Simulation summary

With r2SCAN, we obtain for Ag2CdSiS4 [Pc] a density of 4.51 g/cm³, an energy above competing phases of -16 meV/atom and a cohesive energy of 3.49 eV/atom.
With r²SCAN+rVV10, we obtain for BiIrSe [P213] a density of 12.62 g/cm³, an energy above competing phases of -79 meV/atom and a cohesive energy of 4.57 eV/atom. When it is measured, the density is 12.82 g/cm³ (pyrite type, 298 K, ordered, X-ray density).
Calculations on Sr₂Au₆Si₃ [R3̄c] with r2SCAN yield a density of 11.04 g/cm³, an energy above competing phases of 83 meV/atom, a cohesive energy of 3.93 eV/atom and a states at Fermi level of 0.41 per eV per atom.
With r2SCAN, we obtain for wurtzite-derived CdSnN₂ a density of 6.89 g/cm³ and a cohesive energy of 3.37 eV/atom.
With r2SCAN, we obtain for Ca₃Pt₂Al₃ [Cmcm] a density of 5.42 g/cm³, an energy above competing phases of 28 meV/atom, a cohesive energy of 4.39 eV/atom and a states at Fermi level of 0.45 per eV per atom.
With r2SCAN, we obtain for Ti₂SnO₆ [Pbcn] (spin polarisation off) a density of 5.33 g/cm³ and a cohesive energy of 6.12 eV/atom.
Calculations on Hg8Zn3NiSe12 [P1] with r²SCAN+rVV10 yield a density of 7.38 g/cm³, an energy above competing phases of 43 meV/atom and a cohesive energy of 2.38 eV/atom.
Calculations on Cu₄HfTe₄ [I4̄2m] with r2SCAN yield a density of 7.06 g/cm³, an energy above competing phases of 36 meV/atom and a cohesive energy of 3.81 eV/atom.